First-principles data

With PBEsol, we obtain for In2AgMnSe3S (Cm, monoclinic) a magnetic moment of 0.53 μB per atom.
With PBEsol, we obtain for the (10-10) surface of UNi2 (P63/mmc) (12.6 Å film) (remark: doubtful) a magnetic moment of 0.45 μB per atom.
Calculations on SmScO3 (Pnma) with HLE16 yield a magnetic moment of 1.00 μB per atom.
With PBEsol, we obtain for the Lu-Y-Co compound LuY2Co9 (R-3m, rhombohedral) a magnetic moment of 0.82 μB per atom.
Calculations on strontium iridium nickel oxide (Sr2IrNiO6) (I4/m, tetragonal) with vdW-DF2 yield a magnetic moment of 0.49 μB per atom.
With HSE06, we obtain for the (110) face of Fe-Pt-Ni compound Fe4Pt3Ni (P4/mmm, tetragonal) (5.6 Å film) a magnetic moment of 1.92 μB per atom.
Calculations on RhCo (P-3m1) with LDA yield a magnetic moment of 0.82 μB per atom.
With PBEsol, we obtain for the (11-20) face of vanadium tin oxide (VSnO2) (R-3m, rhombohedral) (4.6 Å film) a magnetic moment of 0.42 μB per atom.
Calculations on a (001) film of NbV2Ga2 (about 10 Å thick ({110} on the underlying tetragonal axes)) with PBEsol yield a magnetic moment of 0.23 μB per atom.
Calculations on the (11-20) surface of Co3Ni (R-3m) (4.9 Å film) with PBEsol yield a magnetic moment of 1.47 μB per atom.
Calculations on the (11-20) face of Ir-Co-Ag compound IrCo4Ag3 (P3m1, trigonal) (4.0 Å film) with HSE06 yield a magnetic moment of 1.08 μB per atom.
Calculations on zinc molybdenum fluoride (ZnMoF6) (C2/m, monoclinic) with HSE06+SOC yield a magnetic moment of 0.25 μB per atom.
Calculations on zinc osmium fluoride (ZnOsF6) (P3, trigonal) with PBEsol yield a magnetic moment of 0.25 μB per atom.
Calculations on the (010) surface of Cr2Fe (Fmmm) (9.7 Å film) with PBEsol yield a magnetic moment of 0.58 μB per atom.
With HSE06, we obtain for the (010) surface of GdSi (Pnma) (5.8 Å film) a magnetic moment of 3.72 μB per atom.
With LDA, we obtain for the Fe-Co-Pt-Ni compound FeCoPt3Ni4 (Cm, monoclinic) a magnetic moment of 0.90 μB per atom.
With r2SCAN, we obtain for SnCo2Fe3MnSi (P-4m2, tetragonal) a magnetic moment of 1.25 μB per atom.
With HSEsol, we obtain for CmO (Fm-3m, cubic) (remark: not the ground state) a magnetic moment of 3.43 μB per atom.
Calculations on the (100) face of Cr-Mn compound Cr5Mn (C2/m, monoclinic) (12.6 Å film) with PBEsol (remark: doubtful) yield a magnetic moment of 0.45 μB per atom.
With AM05, we obtain for the (001) surface of MnAu8Cu2 (C2/m) (12.1 Å film) a magnetic moment of 0.38 μB per atom.
With LDA, we obtain for potassium chromium oxide (KCrO2) (P63/mmc, hexagonal) (remark: not the ground state) a magnetic moment of 0.75 μB per atom.
With v2-sregTM, we obtain for V2HfMoO8 (Cmm2) a magnetic moment of 0.18 μB per atom.
With r2SCAN+rVV10, we obtain for the (110) surface of CoCrO4 (Cmcm) (8.9 Å film) a magnetic moment of 0.67 μB per atom.
With PBEsol+U+SOC, we obtain for CrPO5 (P4/n, tetragonal) a magnetic moment of 0.14 μB per atom.
Calculations on the Ni-Cu compound Ni5Cu (P-6m2, hexagonal) with PBEsol yield a magnetic moment of 0.46 μB per atom.
With r2SCAN, we obtain for the Co-Ni-Cu compound CoNi4Cu (P4/mmm, tetragonal) a magnetic moment of 0.74 μB per atom.
With SOGGA, we obtain for a film, in (010) orientation, of barium copper oxide (Ba3Cu2O5) (about 8 Å thick (on the ordered crystal's own axes), with Pb for the outermost Ba) a magnetic moment of 0.05 μB per atom.
Calculations on the V-Mn-Ga compound VMn5Ga4 (P4/mmm, tetragonal) with PBEsol yield a magnetic moment of 0.81 μB per atom.
Calculations on the (001) surface of Fe2Pd5 (C2/c) (7.0 Å film) with HSE06 yield a magnetic moment of 1.20 μB per atom.
Calculations on GdCo2B2 (I4/mmm) with HISS yield a magnetic moment of 1.39 μB per atom. In the lab, it shows a saturation moment per atom of 1.28 μB.
Calculations on the (100) face of hafnium vanadium oxide (HfVO4) (C2/m, monoclinic) (18.1 Å film) with PBEsol yield a magnetic moment of 0.17 μB per atom.
Calculations on strontium iron oxide (SrFe2O6) (P-31m, trigonal) with PBEsol+U+SOC yield a magnetic moment of 0.67 μB per atom.